{"compound": "(011̄5) rhombohedral Al3 Ca2 Mn1 surface", "space_group": "R3̄m", "method": "r2SCAN meta-GGA", "work function φ [eV]": 3.38}
{"compound": "tetragonal Co1 Ga3 Li2 Pt6", "space_group": "I4/mmm", "method": "r2SCAN meta-GGA", "cell volume per atom [A^3/atom]": 13.8}
{"compound": "Ti4CrMnInAl", "space_group": "P4/mmm", "method": "r2SCAN meta-GGA", "volumetric mass density [g/cm3]": 5.88, "energy relative to competing phases [meV/atom]": 71, "atomization energy per atom [eV atom⁻¹]": 4.13, "total DOS at the Fermi energy [per eV per atom]": 0.46}
{"compound": "Zr2O3(NO3)2", "space_group": "C2/m", "method": "r2SCAN+rVV10", "cell volume per atom [A^3/atom]": 16.0}